free-standing (001) slab of polar orthorhombic (Pca21) ZrO₂ with 6 cation layers, c-axis polarization, 1×2 cell (53 Å²) containing 1 O vacancy and 2 Sm in place of Zr, the dopants in the outermost cation plane on the P+ side, with 2 OH⁻ adsorbed on P+ and 2 H⁺ on P− / PBEsol on r2SCAN+rVV10 geometries (remark: not checked against measurements; includes a lasting rearrangement of the host) / Sm doping energy relative to bixbyite Sm₂O₃ as reactant and monoclinic ZrO₂ as product -0.410 eV per Sm